DFT results

The C_N defect (site 1 of 5) in Hf2TiV2N5 in R3m, rhombohedral (1 in 20) was studied in PBEsol+DMFT, where its maximum long-time d-shell magnetic moment in the paramagnetic phase equals 1.265 Bohr magnetons and its maximum short-time (τ = 0) d-shell moment equals 2.125 Bohr magnetons.